DFT results

compound, symmetry, system, functional, result
TiS2, "C2/m, no. 12", "sheet, 4 layers thick", DFT-r2SCAN, electron affinity 5.9 eV
SrIr2In2, I4/mmm, "(100) surface, 4.5 Å film", DFT-PBEsol, calculated band-gap energy 0.0 eV
Fe5Si3, "Im-3m, no. 229", "Mn_Fe (next to 8 Fe), 5% Mn substitution", DFT-r2SCAN, electronic density of states near the Fermi level (within about 0.4 eV) 0.348 states/eV per atom; spin polarization near the Fermi level 78.45 %; total magnetic moment per cell 15 μ_B; largest local magnetic moment (spin contribution) 2.900 μ_B
Nb, Im-3m, "Al substituting for Nb, 1 in 32", vdW-DF3-opt1, substitution energy -0.8 eV
NiGeO3, R-3, -, PET-OMat-S (machine-learned potential), GH 94.29 GPa; VRH Young's modulus 241.3 GPa; second-order elastic constant C11 343.9 GPa; second-order elastic constant C12 135.9 GPa; second-order elastic constant C13 101.3 GPa; second-order elastic constant C33 288.9 GPa
TiGaF5, "C2/c, no. 15", "neutral Vac_F (site 3 of 3), 28 atoms per supercell", DFT-PBEsol, mean outward NN displacement Δr around the defect 0.316 Å; maximum host-atom displacement 0.840 Å
Ti2Nb2CN3, P4mm, "O substituting for N (site 3 of 3), 1 in 12", DFT-HSE06, substitution energy -1.1 eV
Ag3O4(010) surface, "P21/c, no. 14", thickness t = 13.8 Å, DFT-r2SCAN, electronic density of states near the Fermi level (within about 0.2 eV) 0.521 states/eV per atom